Simulation summary

## hexagonal cobalt (Co) [P6_3/mmc], compressive loading in the [0001] direction, uniaxial stress state
RPBE results
remark: not checked against measurements
ideal compressive strength (first peak of the true stress): 45.2 GPa
engineering compressive strain at the peak stress: 14 %

## trigonal silica (SiO2) [P3_121], low-quartz structure, compression ∥ [10-10], zero lateral and shear stresses
GGA-PBEsol results
remark: not checked against measurements
ideal compressive strength (first peak of the true stress): 24.2 GPa
engineering compressive strain at the peak stress: 22.9 %

## cubic gallium arsenide (GaAs) [F-43m], compressive loading in the [111] direction, uniaxial stress state
HSE06 on r2SCAN geometries results
remark: not checked against measurements; in r2SCAN an instability sets in before the peak
ideal compressive strength (estimated at r2SCAN's peak strain): 25.4 GPa

## LiNbO3 [R3c], LiNbO3-type structure, in compression along [2-1-10], other stresses relaxed
GGA-PBEsol results
remark: not checked against measurements
ideal compressive strength (first peak of the true stress): 19.9 GPa
engineering compressive strain at the peak stress: 14 %

## hexagonal silicon nitride (Si3N4) [P6_3/m], β-Si3N4-type phase, compressive loading in the [2-1-10] direction, remaining stresses relaxed to zero
r²SCAN results
remark: not checked against measurements; the structure may change to another form before the highest stress; the functionals may not fail in the same way; the crystal gives way abruptly
ideal compressive strength (first peak of the true stress): 54.8 GPa
engineering compressive strain at the peak stress: 25.5 %

## Si [Fd-3m], in compression along [111], other stresses relaxed
HSE06 on r2SCAN geometries results
remark: not checked against measurements; a rough estimate, from a coarse k-mesh
ideal compressive strength (estimated at r2SCAN's peak strain): 29.0 GPa

## cubic copper (Cu) [Fm-3m], compressive loading in the [111] direction, uniaxial stress state
r²SCAN results
remark: not checked against measurements; in r2SCAN an instability sets in before the peak
ideal compressive strength (first peak of the true stress): 30.0 GPa
engineering compressive strain at the peak stress: 16 %
ratio of the ideal strength to the Young's modulus: 0.129

## WSi2 [I4/mmm], C11b structure, in compression along [100], other stresses relaxed
RPBE results
remark: not checked against measurements; in r2SCAN an instability sets in before the peak
ideal compressive strength (first peak of the true stress): 50.2 GPa
engineering compressive strain at the peak stress: 13.7 %

## hexagonal silicon carbide (SiC) [P6_3mc], 4H structure, compressive strain applied along [10-10], other strain components free to relax
r²SCAN results
remark: not checked against measurements
ideal compressive strength (first peak of the true stress): 77.8 GPa
engineering compressive strain at the peak stress: 17.3 %
ratio of the ideal strength to the Young's modulus: 0.155

## cubic titanium nitride (TiN) [Fm-3m], compressive loading in the [110] direction, uniaxial stress state
GGA-PBEsol results
remark: not checked against measurements; in r2SCAN an instability sets in before the peak
ideal compressive strength (first peak of the true stress): 134.3 GPa
engineering compressive strain at the peak stress: 25 %

## monoclinic gallium(III) oxide (Ga2O3) [C2/m], β-Ga2O3 structure, b < c < a, β = 104°, uniaxial compression along [100], all other stress components relaxed
r²SCAN results
remark: not checked against measurements
ideal compressive strength (first peak of the true stress): 9.44 GPa
engineering compressive strain at the peak stress: 8.8 %
ratio of the ideal strength to the Young's modulus: 0.057

## InP [F-43m], in compression along [100], other stresses relaxed
GGA-PBEsol results
remark: not checked against measurements
ideal compressive strength (first peak of the true stress): 5.82 GPa
engineering compressive strain at the peak stress: 22 %